Simulation summary

[HSE06] MgO (space group Fm-3m), Cr on Mg's site, in its lowest form at each charge (remark: not checked against measurements): defect relaxation volume in charge state +2 at EF = E_VBM = 0.8 Å³, defect relaxation volume in charge state +2 at EF = E_CBM = 21.4 Å³
[DD-r2SCAN] diamond cubic Si (space group Fd-3m), Mn on Si's site, in its lowest form at each charge: relaxation volume in charge state 0 = 4.3 Å³, biaxial strain coefficient of the defect formation energy ((001) plane, tensile positive), lowest value over all orientations, charge state 0 = -77 meV/%, biaxial strain coefficient of the defect formation energy ((001) plane, tensile positive), highest value over all orientations, charge state 0 = 53 meV/%, dE_f/dε for uniaxial stress ∥ [110] (ε > 0 in tension, q = 0, min. over orientations) = -36 meV/%, highest slope of formation energy vs. tensile strain among defect orientations, uniaxial stress along [110], charge 0 = 25 meV/%
[r2SCAN] w-aluminum nitride, B_{Al}–C_{N} center, ground-state configuration in each charge state (remark: not checked against measurements): defect relaxation volume in charge state -1 at EF = E_VBM = -5.7 Å³, defect relaxation volume in charge state -1 at EF = E_CBM = -12.4 Å³, linear strain dependence of the formation energy under in-plane biaxial tension on (001), defect charge -1, Fermi level pinned at the valence band edge = -1 meV/%, strain sensitivity of the defect formation energy under [100] uniaxial tensile stress, signed minimum over orientations (q = -1, Fermi level at VBM) = -3 meV/%, maximum strain derivative of the defect formation energy over orientations, uniaxial tension along [100], charge state -1, Fermi level at the VBM = 6 meV/%
[HSE06] monoclinic ZrO2 (space group P21/c), Si on Zr's site next to interstitial O, in its lowest form at each charge (remark: not checked against measurements): relaxation volume in charge state 0 = -0.9 Å³, biaxial strain coefficient of the formation energy, (001) plane, tensile strain positive, charge state q = 0 = 27 meV/%, formation energy change per unit tensile strain under [100] uniaxial stress, defect charge 0 = -6 meV/%
[r2SCAN] tetragonal Al3V (vanadium trialuminide) (space group I4/mmm), O_{i} defect, Strukturbericht D0_22: defect relaxation volume (256-site supercell) = 7.4 Å³, nearest defect atom–Al distance = 1.96 Å
[r2SCAN] 4H-silicon carbide, N_{C}–P_{Si} center, ground-state configuration in each charge state (remark: the pair may not be bound; not checked against measurements): defect relaxation volume in charge state +2 at EF = E_VBM = -4.5 Å³, defect relaxation volume in charge state +2 at EF = E_CBM = -3.8 Å³, linear strain dependence of the formation energy under in-plane biaxial tension on (001), defect charge +2, Fermi level pinned at the valence band edge = 42 meV/%, strain sensitivity of the defect formation energy under [100] uniaxial tensile stress, signed minimum over orientations (q = +2, Fermi level at VBM) = 16 meV/%, maximum strain derivative of the defect formation energy over orientations, uniaxial tension along [100], charge state +2, Fermi level at the VBM = 17 meV/%
[HSE06] wurtzite ZnO (space group P63mc), vacancy of O next to a vacancy of Zn, in its lowest form at each charge (remark: not checked against measurements): defect relaxation volume in charge state +2 at EF = E_VBM = 15.8 Å³, defect relaxation volume in charge state +2 at EF = E_CBM = 21.0 Å³, linear strain dependence of the formation energy under in-plane biaxial tension on (001), defect charge +2, Fermi level pinned at the valence band edge = -203 meV/%, strain sensitivity of the defect formation energy under [100] uniaxial tensile stress, signed minimum over orientations (q = +2, Fermi level at VBM) = -59 meV/%, maximum strain derivative of the defect formation energy over orientations, uniaxial tension along [100], charge state +2, Fermi level at the VBM = -53 meV/%
[r2SCAN] Cu (space group Fm-3m), Cu vacancy: defect relaxation volume (216-site supercell) = -4.0 Å³, shortest vacancy–Cu distance = 2.50 Å
[PBEsol] rutile tin dioxide (space group P4_2/mnm), H_{i} defect, ground-state configuration along the migration path (remark: not checked against measurements): defect relaxation volume in charge state +1 at EF = E_VBM = 1.8 Å³, defect relaxation volume in charge state +1 at EF = E_CBM = 10.4 Å³
[HSE06] ZB gallium arsenide, N_{i} defect, ground-state configuration along the migration path (remark: the same calculation in r2SCAN missed its lab check): relaxation volume in charge state 0 = 11.0 Å³
[r2SCAN] zinc-blende AlAs (space group F-43m), interstitial Cu, in the lowest form on its migration path (remark: not checked against measurements): defect relaxation volume in charge state +1 at EF = E_VBM = 5.7 Å³, defect relaxation volume in charge state +1 at EF = E_CBM = 2.6 Å³
[r2SCAN] diamond-cubic Ge (space group Fd-3m), P on Ge's site next to interstitial H, in its lowest form at each charge: relaxation volume in charge state 0 = 2.6 Å³, biaxial strain coefficient of the formation energy, (001) plane, tensile strain positive, charge state q = 0 = -15 meV/%, dE_f/dε for uniaxial stress ∥ [110] (ε > 0 in tension, q = 0, min. over orientations) = -24 meV/%, highest slope of formation energy vs. tensile strain among defect orientations, uniaxial stress along [110], charge 0 = 9 meV/%
[r2SCAN] cubic Nb (niobium) (space group Im-3m), Pt_{Nb} defect (remark: the same calculation in PBEsol missed its lab check): V_rel = -4.7 Å³, rate of change of formation energy with (110) in-plane biaxial tensile strain = 24 meV/%, strain derivative of the defect formation energy under uniaxial tension along [100] = 15 meV/%
[r2SCAN] wurtzite GaN (space group P63mc), vacancy of Ga next to interstitial H, in its lowest form at each charge (remark: not checked against measurements): defect relaxation volume in charge state -2 at EF = E_VBM = 1.7 Å³, defect relaxation volume in charge state -2 at EF = E_CBM = -9.7 Å³, linear strain dependence of the formation energy under in-plane biaxial tension on (001), defect charge -2, Fermi level pinned at the valence band edge = 27 meV/%, strain sensitivity of the defect formation energy under [100] uniaxial tensile stress, signed minimum over orientations (q = -2, Fermi level at VBM) = -3 meV/%, maximum strain derivative of the defect formation energy over orientations, uniaxial tension along [100], charge state -2, Fermi level at the VBM = 15 meV/%
[r2SCAN] β-silicon nitride, Hf_{i} defect, ground-state configuration along the migration path (remark: not checked against measurements): defect relaxation volume in charge state +2 at EF = E_VBM = 5.0 Å³, defect relaxation volume in charge state +2 at EF = E_CBM = 9.6 Å³
[HSE06] HfO2 (space group Pca21), interstitial H, in its lowest form at each charge (remark: not checked against measurements): defect relaxation volume in charge state -1 at EF = E_VBM = 3.2 Å³, defect relaxation volume in charge state -1 at EF = E_CBM = 1.8 Å³, linear strain dependence of the formation energy under in-plane biaxial tension on (001), defect charge -1, Fermi level pinned at the valence band edge = -28 meV/%, formation energy change per unit tensile strain under [100] uniaxial stress, q = -1, EF at the valence band maximum = 35 meV/%
[HSE06] zinc-blende SiGe (space group F-43m), interstitial O, an ordered alloy, in its lowest form at each charge (remark: not checked against measurements): relaxation volume in charge state 0 = 13.1 Å³, biaxial strain coefficient of the defect formation energy ((001) plane, tensile positive), lowest value over all orientations, charge state 0 = -94 meV/%, biaxial strain coefficient of the defect formation energy ((001) plane, tensile positive), highest value over all orientations, charge state 0 = -88 meV/%, dE_f/dε for uniaxial stress ∥ [110] (ε > 0 in tension, q = 0, min. over orientations) = -94 meV/%, highest slope of formation energy vs. tensile strain among defect orientations, uniaxial stress along [110], charge 0 = 4 meV/%
[r2SCAN] hcp ruthenium (space group P6_3/mmc), P_{Ru} defect (remark: the same calculation in PBEsol missed its lab check): V_rel = -1.4 Å³, rate of change of formation energy with (001) in-plane biaxial tensile strain = 46 meV/%, strain derivative of the defect formation energy under uniaxial tension along [100] = 17 meV/%
[r2SCAN] bixbyite indium oxide (space group Ia-3), As_{In} defect, ground-state configuration in each charge state (remark: not checked against measurements): defect relaxation volume in charge state +2 at EF = E_VBM = -8.4 Å³, defect relaxation volume in charge state +2 at EF = E_CBM = 2.4 Å³, linear strain dependence of the formation energy under in-plane biaxial tension on (001), defect charge +2, Fermi level pinned at the valence band edge = 89 meV/%, strain sensitivity of the defect formation energy under [110] uniaxial tensile stress, signed minimum over orientations (q = +2, Fermi level at VBM) = 1 meV/%, maximum strain derivative of the defect formation energy over orientations, uniaxial tension along [110], charge state +2, Fermi level at the VBM = 59 meV/%
[r2SCAN] Al3Sc (space group Pm-3m), I trapped at a vacancy of Sc, I next to 3 Sc and 9 Al, one Al atom moved from its own site to a site of Sc (remark: rough, from a coarse k-mesh): V_rel = 15.1 Å³
[r2SCAN] tetragonal MoSi2 (molybdenum disilicide) (space group I4/mmm), Pd_{Mo} defect: defect relaxation volume (225-site supercell) = 2.3 Å³, nearest defect atom–Si distance = 2.64 Å, Bader charge on the Pd point-defect atom = -0.63 e
[r2SCAN] trigonal Cu2Al3 (space group P-3m1), Al_{i} defect: defect relaxation volume (180-site supercell) = 12.3 Å³, nearest defect atom–Al distance = 2.64 Å, Bader charge on the Al point-defect atom = 0.02 e
[r2SCAN] RuTi (space group Pm-3m), Ti migration by the vacancy mechanism, self-diffusion: relaxation volume in the lowest-energy state = -6.3 Å³, relaxation volume ΔV_rel at the transition state = -1.0 Å³
[r2SCAN] NiSi (space group Pnma), interstitial F, another low site, F next to 1 Si and 3 Ni, 1.02 Å from the nearest ideal Si site (remark: rough, from a coarse k-mesh): V_rel = 14.6 Å³
[PBEsol] hexagonal germanium dioxide, Cl_{O}–V_{O} center, ground-state configuration along the migration path (remark: a rival form or path lies close; not checked against measurements): defect relaxation volume in charge state +1 at EF = E_VBM = 0.2 Å³, defect relaxation volume in charge state +1 at EF = E_CBM = 5.1 Å³
[HSE06] alpha-alumina (space group R-3c), Sc_{Al}–V_{Al} center, ground-state configuration along the migration path (remark: a rival form or path lies close; not checked against measurements): defect relaxation volume in charge state -3 at EF = E_VBM = 14.0 Å³, defect relaxation volume in charge state -3 at EF = E_CBM = -10.7 Å³
[r2SCAN] orthorhombic TiSi2 (titanium disilicide) (space group Fddd), Si_{i} defect, non-split, open-site interstitial, lowest E_f of those found, with a the short axis, b the intermediate and c the long axis: defect relaxation volume (96-site supercell) = 18.6 Å³, Bader net charge of the silicon interstitial = -0.79 e
[r2SCAN] B2 NiAl (space group Pm-3m), Cr on Ni's site (remark: not checked against measurements): V_rel = 5.6 Å³, local moment of the impurity atom = 3.0 μB, defect-induced change in total magnetic moment = 3.9 μB, rate of change of formation energy with (001) in-plane biaxial tensile strain = -44 meV/%, strain derivative of the defect formation energy under uniaxial tension along [100] = -14 meV/%
[HSE06] cubic diamond (carbon), H_{i}–H_{i} center, ground-state configuration in each charge state: relaxation volume in charge state 0 = 7.5 Å³, biaxial strain coefficient of the formation energy, (001) plane, tensile strain positive, charge state q = 0 = -389 meV/%, dE_f/dε for uniaxial stress ∥ [110] (ε > 0 in tension, q = 0, min. over orientations) = -282 meV/%, highest slope of formation energy vs. tensile strain among defect orientations, uniaxial stress along [110], charge 0 = -103 meV/%
[HSE06] monoclinic HfZrO4 (HZO) (space group Pc), Sr_{Hf} defect, atomically ordered alloy, global-minimum geometry for each charge state q (remark: not checked against measurements): defect relaxation volume in charge state -2 at EF = E_VBM = 14.9 Å³, defect relaxation volume in charge state -2 at EF = E_CBM = 11.4 Å³, linear strain dependence of the formation energy under in-plane biaxial tension on (001), defect charge -2, Fermi level pinned at the valence band edge = -253 meV/%, formation energy change per unit tensile strain under [100] uniaxial stress, q = -2, EF at the valence band maximum = -31 meV/%
[HSE06] alpha-quartz silica, Fe_{i} defect, ground-state configuration in each charge state (remark: not checked against measurements): defect relaxation volume in charge state +1 at EF = E_VBM = 12.1 Å³, defect relaxation volume in charge state +1 at EF = E_CBM = 29.0 Å³
[r2SCAN] cubic Ni3Si (trinickel silicide) (space group Pm-3m), V_{Ni} defect: defect relaxation volume (216-site supercell) = -3.4 Å³, shortest vacancy–Ni distance = 2.40 Å